Simulation summary

With DFT (r2SCAN), we obtain for a Zn atom (bonded to 4 O; 2.94 Å from the defect) at an O vacancy holding one H (charge +1; as H on metal; the missing O was bonded to 1 In and 3 Zn; nearest metals Zn at 1.6 Å, Zn at 2.3 Å, In at 2.3 Å, Zn at 2.9 Å and Zn at 3.6 Å) in non-crystalline In-Zn oxide of metal composition In:Zn = 1:2 (remark: such values missed their lab check; a learned potential made the glass; includes a lasting rearrangement of the glass) a quadrupole coupling C_Q of ⁶⁷Zn of -30.6 MHz and a field-gradient asymmetry η of 0.76.
Calculations on a Zn atom (bonded to 5 O; 3.51 Å from the defect) at interstitial H (charge +1; as a hydroxyl; nearest metals Zn at 2.4 Å, Zn at 2.5 Å, Zn at 2.5 Å, Zn at 2.6 Å and Zn at 2.7 Å) in non-crystalline In-Zn oxide of metal composition In:Zn = 1:5 with LAK on r2SCAN geometries (remark: such values missed their lab check; a learned potential made the glass; includes a lasting rearrangement of the glass; the sign means little, as η is near 1) yield a quadrupole coupling C_Q of ⁶⁷Zn of -9.0 MHz.
With LAK on r2SCAN geometries, we obtain for a Zn atom (bonded to 4 O; 2.08 Å from the defect) at an O vacancy holding one H (charge +1; as H on metal; the missing O was bonded to 2 In and 1 Zn; nearest metals Zn at 2.1 Å, In at 2.1 Å, In at 2.1 Å, Ga at 3.0 Å and Zn at 3.5 Å) in amorphous phase of InGaZnO₄ (3 K/ps quench) (remark: such values missed their lab check; a learned potential made the glass) a quadrupole coupling C_Q of ⁶⁷Zn of 28.2 MHz.
With HSE06 on r2SCAN geometries, we obtain for a Zn atom (bonded to 4 O; to 3 O without the defect; 2.60 Å from the defect) at an O vacancy holding two H (charge +2; as one H on metal and a hydroxyl; the missing O was bonded to 2 In and 2 Zn; nearest metals Zn at 1.8 Å, Zn at 2.3 Å, In at 2.5 Å, In at 2.6 Å and Zn at 2.8 Å) in non-crystalline In-Zn oxide of metal composition In:Zn = 1:3 (remark: such values missed their lab check; a learned potential made the glass) a quadrupole coupling C_Q of ⁶⁷Zn of 40.2 MHz.
Calculations on a Zn atom (bonded to 4 O; 3.78 Å from the defect) at an O vacancy (charge 0; the missing O was bonded to 1 In, 2 Ga and 1 Zn; nearest metals Ga at 1.6 Å, In at 1.7 Å, Ga at 2.1 Å, Zn at 2.5 Å and Zn at 3.6 Å) in amorphous mixed oxide of indium, gallium and zinc in the atomic proportions 1:2:1 with DFT (r2SCAN) (remark: such values missed their lab check; a learned potential made the glass) yield a quadrupole coupling C_Q of ⁶⁷Zn of -22.7 MHz and a field-gradient asymmetry η of 0.49.
Calculations on a Zn atom (bonded to 4 O; 3.51 Å from the defect) at an O vacancy holding one H (charge -1; as H on metal; the missing O was bonded to 1 In, 1 Ga and 2 Zn; nearest metals In at 1.8 Å, Zn at 2.0 Å, Zn at 2.3 Å, Ga at 2.7 Å and Ga at 3.5 Å) in amorphous mixed oxide of indium, gallium and zinc in the atomic proportions 2:1:1 with HSE06 on r2SCAN geometries (remark: such values missed their lab check; a learned potential made the glass; it may ionize in a larger cell; metals trap two of the electrons, and in HSE06 such forms are almost never as stable as charge +1) yield a quadrupole coupling C_Q of ⁶⁷Zn of 23.1 MHz.
Calculations on a Zn atom (neighbours O at 1.96, 1.98, 2.03 and 2.43 Å; H at 1.68 Å; nearest metal Ga at 2.72 Å; 1.68 Å from the defect) at interstitial H (charge -1; as H on metal; nearest metals Zn at 1.7 Å, Ga at 1.7 Å, Zn at 2.9 Å, Zn at 3.0 Å and In at 3.3 Å) in amorphous mixed oxide of indium, gallium and zinc in the atomic proportions 1:1:2 with DFT (r2SCAN) (remark: such values missed their lab check; a learned potential made the glass; usually not the lowest form at this charge; includes a lasting rearrangement of the glass) yield a quadrupole coupling C_Q of ⁶⁷Zn of 24.1 MHz and a field-gradient asymmetry η of 0.27.
Calculations on a Zn atom (bonded to 4 O; 3.13 Å from the defect) at interstitial H (charge -1; as H on metal; nearest metals Ga at 1.6 Å, Ga at 2.2 Å, Ga at 3.0 Å, Zn at 3.1 Å and Zn at 3.3 Å) in non-crystalline Ga-Zn oxide of metal composition Ga:Zn = 1:1 with HSE06 on r2SCAN geometries (remark: such values missed their lab check; a learned potential made the glass; usually not the lowest form at this charge) yield a quadrupole coupling C_Q of ⁶⁷Zn of -12.7 MHz.
With HSE06 on r2SCAN geometries, we obtain for a Zn atom (bonded to 4 O; 3.46 Å from the defect) at an O vacancy holding one H (charge +1; as H on metal; the missing O was bonded to 2 In and 2 Zn; nearest metals Zn at 1.9 Å, In at 2.1 Å, In at 2.9 Å, Zn at 3.1 Å and Ga at 3.1 Å) in amorphous mixed oxide of indium, gallium and zinc in the atomic proportions 3:1:2 (remark: such values missed their lab check; a learned potential made the glass) a quadrupole coupling C_Q of ⁶⁷Zn of -11.1 MHz.
With LAK on r2SCAN geometries, we obtain for a Zn atom (bonded to 4 O; 3.53 Å from the defect) at an O vacancy holding one H (charge -1; as H on metal; the missing O was bonded to 1 In, 1 Ga and 1 Zn; nearest metals Ga at 1.8 Å, Zn at 2.1 Å, In at 2.7 Å, In at 3.0 Å and Zn at 3.0 Å) in amorphous mixed oxide of indium, gallium and zinc in the atomic proportions 5:1:6 (remark: such values missed their lab check; a learned potential made the glass; it may ionize in a larger cell; metals trap two of the electrons, and in HSE06 such forms are almost never as stable as charge +1; includes a lasting rearrangement of the glass) a quadrupole coupling C_Q of ⁶⁷Zn of 14.8 MHz.
With HSE06 on r2SCAN geometries, we obtain for a Zn atom (bonded to 4 O; 3.77 Å from the defect) at an O vacancy (charge 0; the missing O was bonded to 2 In, 1 Ga and 1 Zn; nearest metals In at 1.9 Å, In at 2.2 Å, Ga at 2.4 Å, Zn at 3.0 Å and Zn at 3.4 Å) in amorphous mixed oxide of indium, gallium and zinc in the atomic proportions 2:1:3 (remark: such values missed their lab check; a learned potential made the glass; includes a lasting rearrangement of the glass) a quadrupole coupling C_Q of ⁶⁷Zn of -34.3 MHz.
Calculations on a Zn atom (bonded to 4 O at 1.86 to 2.07 Å) in amorphous mixed oxide of indium, gallium and zinc in the atomic proportions 5:1:3 (quenched sample no. 3, free of defects) with DFT (r2SCAN) (remark: such values missed their lab check; a learned potential made the glass) yield a quadrupole coupling C_Q of ⁶⁷Zn of -25.5 MHz and a field-gradient asymmetry η of 0.72.
With HSE06 on r2SCAN geometries, we obtain for a Zn atom (bonded to 4 O at 1.89 to 2.08 Å) in amorphous mixed oxide of indium, gallium and zinc in the atomic proportions 1:1:4 (quenched sample no. 4, free of defects) (remark: such values missed their lab check; a learned potential made the glass) a quadrupole coupling C_Q of ⁶⁷Zn of -22.3 MHz.
Calculations on a Zn atom (bonded to 5 O; to 6 O without the defect; 3.84 Å from the defect) at an O vacancy holding one H (charge +1; as H on metal; the missing O was bonded to 4 In; nearest metals In at 2.0 Å, In at 2.3 Å, In at 2.6 Å, In at 2.6 Å and In at 3.5 Å) in amorphous mixed oxide of indium, gallium and zinc in the atomic proportions 4:1:1 with HSE06 on r2SCAN geometries (remark: such values missed their lab check; a learned potential made the glass) yield a quadrupole coupling C_Q of ⁶⁷Zn of 15.5 MHz.
Calculations on a Zn atom (bonded to 4 O; to 5 O without the defect; 2.61 Å from the defect) at an O vacancy (charge 0; the missing O was bonded to 2 Ga and 2 Zn; nearest metals Ga at 1.4 Å, Ga at 1.6 Å, Zn at 2.1 Å, Zn at 2.6 Å and Ga at 3.4 Å) in non-crystalline Ga-Zn oxide of metal composition Ga:Zn = 2:1 with HSE06 on r2SCAN geometries (remark: such values missed their lab check; a learned potential made the glass) yield a quadrupole coupling C_Q of ⁶⁷Zn of -30.0 MHz.
Calculations on a Zn atom (with a share of the trapped electrons; neighbours O at 1.94 and 2.09 Å; nearest metal Zn at 2.36 Å; 2.7 Å from the defect) at interstitial H (charge -1; as a hydroxyl; nearest metals Zn at 2.4 Å, Ga at 2.4 Å, Zn at 2.4 Å, Zn at 2.7 Å and Zn at 2.7 Å) in non-crystalline Ga-Zn oxide of metal composition Ga:Zn = 1:2 with LAK on r2SCAN geometries (remark: such values missed their lab check; a learned potential made the glass; metals trap two of the electrons, and in HSE06 such forms are almost never as stable as charge +1; the sign means little, as η is near 1) yield a quadrupole coupling C_Q of ⁶⁷Zn of 41.3 MHz and a field-gradient asymmetry η of 0.87.
With DFT (r2SCAN), we obtain for a Zn atom (bonded to 4 O at 1.92 to 2.11 Å) in amorphous mixed oxide of indium, gallium and zinc in the atomic proportions 4:2:3 (quenched sample no. 6, free of defects) (remark: such values missed their lab check; a learned potential made the glass) a quadrupole coupling C_Q of ⁶⁷Zn of 51.8 MHz and a field-gradient asymmetry η of 0.28.
Calculations on a Zn atom (bonded to 4 O at 1.95 to 2.12 Å) in amorphous mixed oxide of indium, gallium and zinc in the atomic proportions 2:1:2 (quenched sample no. 4, free of defects) with HSE06 on r2SCAN geometries (remark: such values missed their lab check; a learned potential made the glass) yield a quadrupole coupling C_Q of ⁶⁷Zn of 21.7 MHz.
With HSE06 on r2SCAN geometries, we obtain for a Zn atom (bonded to 4 O; 3.28 Å from the defect) at an O vacancy (charge +2; the missing O was bonded to 2 Ga and 2 Zn; nearest metals Zn at 2.4 Å, Ga at 2.4 Å, Zn at 2.5 Å, Ga at 3.0 Å and Zn at 3.1 Å) in amorphous mixed oxide of indium, gallium and zinc in the atomic proportions 1:3:6 (remark: such values missed their lab check; a learned potential made the glass) a quadrupole coupling C_Q of ⁶⁷Zn of 25.5 MHz.
With HSE06 on r2SCAN geometries, we obtain for a Zn atom (bonded to 4 O at 1.89 to 2.08 Å) (the higher in coupling of 2 such) in amorphous In-Zn oxide (In:Zn = 1:1) (defect-free, quenched sample 2) (remark: such values missed their lab check; a learned potential made the glass) a quadrupole coupling C_Q of ⁶⁷Zn of 34.4 MHz.